{"formula": "CsBaVF6", "sg": "Imma, No. 74", "xc": "r2SCAN+U", "E above hull [meV per atom]": 22, "ρ [g cm⁻³]": 4.22}